Calculated properties

## zinc-blende InP (F-43m)
GGA-PBE results
lattice constant a: 5.959 Å
density: 4.577 g/cm³
mean distance to the nearest neighbour: 2.580 Å
shortest distance from P to its first shell of neighbours: 2.580 Å
longest distance from P to its first shell of neighbours: 2.580 Å
measured: a = 5.869 Å (zincblende, 300 K), density = 4787 kg/m³ (cubic -43m)

## BeCd2ZnSe4 (Pm), +1.5% biaxial strain in the (100) plane
GGA-PBE results
lattice constant a: 6.766 Å
lattice constant b: 4.150 Å
lattice constant c: 7.193 Å
density: 5.057 g/cm³
mean distance to the nearest neighbour: 2.428 Å
shortest distance from Cd to its first shell of neighbours: 2.620 Å

## ordered FeTa$_2$S$_{2.5}$Se$_{2.5}$ (#8), non-spin-polarized
PBE+D3(BJ) results
lattice constant a: 12.47 Å
lattice constant b: 3.297 Å
lattice constant c: 15.40 Å
density: 7.293 g/cm³
mean distance to the nearest neighbour: 2.381 Å

## SnGe3Se2Te2 (Pm), -3% biaxial strain in the (001) plane
rev-vdW-DF2 results
lattice constant a: 4.156 Å
lattice constant b: 4.025 Å
lattice constant c: 12.23 Å
density: 6.136 g/cm³
mean distance to the nearest neighbour: 2.693 Å
shortest distance from Se to its first shell of neighbours: 2.565 Å